DFT results

1. Hg₆B₈O₁₅ (P2/c), compare: mixture: PBEsol against the same mixture energy in PBEsol above the mixture of its competing phases 48 meV per atom
2. SmBi₃ (Pm3̄m), compare: mixture: PBEsol against the same mixture energy in PBEsol above the mixture of its competing phases 25 meV per atom